Computed values

We ran rev-vdW-DF2 on RuCl4* dissociation to RuCl3* + Cl* on the Ru/Si termination of CsCl-type RuSi(110), I-precovered at 4.1 nm⁻² (0.97 nm² cell) (remark: this method missed its lab check on clean surfaces' barriers; the layer rearranges into a higher form than its reference, and a lower one may exist; an adsorbed state may be short-lived; the saddle has no imaginary mode on a rigid slab) and found that its barrier height from the adsorbed reactant to the transition state is 0.56 eV.
We ran optB88-vdW//rev-vdW-DF2 on the surface reaction (CH3)3CNH2(ads) → (CH3)3CNH(ads) + H(ads) on Cp-covered Mo(110) (2.3 Cp nm⁻²) (1.75 nm² cell) (remark: the same calculation in rev-vdW-DF2 missed its lab check on clean surfaces' barriers) and found that its barrier height from the adsorbed reactant to the transition state is 0.78 eV.
We ran rev-vdW-DF2 on the reaction SiH2I2* → SiHI2* + H* on Si-terminated NbSi2(10-12) precovered with 16.3 F per nm² (1.53 nm² cell) (remark: this method missed its lab check on clean surfaces' barriers; the surface itself rearranges; it may split as it lands; the layer has a lower arrangement that the search missed; the layer rearranges into a higher form than its reference, and a lower one may exist; may include a further rebuilding of the surface; only an estimate, as no saddle converged) and found that its barrier height from the adsorbed reactant to the transition state is 2.13 eV.
When the reaction CH3NH* → CH3* + NH* on Si-terminated HfSi(210) (axes b < c < a) is calculated with RPBE//rev-vdW-DF2, the barrier height from the adsorbed reactant to the transition state is 1.49 eV.
We ran r2SCAN+rVV10//rev-vdW-DF2 on CH3OH* → CH2OH* + H* on D0₂₃-ZrAl3(110), Al-terminated (remark: the same calculation in rev-vdW-DF2 missed its lab check) and found that its barrier height from the adsorbed reactant to the transition state is 1.67 eV and its transition-state energy relative to the gas-phase reactant is 0.80 eV.
When the reaction cyclo[C(CH3)CH2CH2CH2CH]* → cyclo[C(CH3)CH2CH2CHCH]* + H* on Si-terminated ZrSi2(021) (axes c < a < b) is calculated with r2SCAN+rVV10//rev-vdW-DF2 (remark: the same calculation in rev-vdW-DF2 missed its lab check), the barrier height from the adsorbed reactant to the transition state is 1.06 eV and the transition-state energy relative to the gas-phase reactant is -0.17 eV.
We ran optB88-vdW//rev-vdW-DF2 on the loss of a single I ligand (Al(acac)I2* → Al(acac)I* + I*) on IrAl(110) with mixed Al/Ir termination (acac: acetylacetonate) (remark: the same calculation in rev-vdW-DF2 missed its lab check) and found that its barrier height from the adsorbed reactant to the transition state is 0.12 eV and its transition-state energy relative to the gas-phase reactant is -2.19 eV.
When the splitting of adsorbed C2 into 2 adsorbed carbon atoms on the aluminum-terminated (100) face of NiAl is calculated with rev-vdW-DF2 (remark: this method missed its lab check; the saddle has no imaginary mode on a rigid slab), the barrier height from the adsorbed reactant to the transition state is 2.06 eV.